Calculated properties

When monoclinic TlCrRhO$_{4}$ in C2/c, no. 15 is calculated with PBE+U, the net magnetic moment is 0.00 μB per atom.

We ran PET-MAD-S 1.6 (machine-learned potential) on hcp Cd in P63/mmc (+0.75% uniaxial strain along [11-20]) and found that its lowest optical phonon at the zone centre (negative if imaginary) is 31.42 cm⁻¹.

When tetragonal AgAs$_{2}$ in I4/mcm, no. 140 is calculated with PBE, the lowest optical phonon at the zone centre (negative if imaginary) is -73.00 cm⁻¹.

In the lab, unstrained ZnS (sphalerite, F-43m) shows a band gap of 3.6 eV. We ran PBE on zinc blende ZnS (-1.2% (001) biaxial strain) and found that its theoretical smallest direct gap is 2.027 eV.

When an atomically thin sheet of ZrTe$_{2}$ (+1.5% equibiaxial in-plane strain) is calculated with PET-OMAD-S (machine-learned potential), the lowest optical phonon at the zone centre (negative if imaginary) is 98.20 cm⁻¹.

When tetragonal SrMn$_{2}$BiO$_{6}$ in I4mm, no. 107 (-3.6% [100] uniaxial strain) is calculated with HSE06, the net magnetic moment is 0.70 μB per atom.

We ran PBEsol on δ′-Ti$_{2}$N (+1.5% (001) biaxial strain) and found that its density of states at the Fermi level is 0.451 states/eV per atom, its energy relative to the unstrained cell is 8.057 meV/atom and its mean in-plane stress, positive in tension is 6.641 GPa.

We ran PBE on Sm2Fe15Co2 in Cm and found that its formation energy is -0.01 eV per atom.